{"compound": "triclinic Cu₂SiO₅", "space_group": "P1̄", "method": "r2SCAN", "volume [Å³/atom]": 12.6}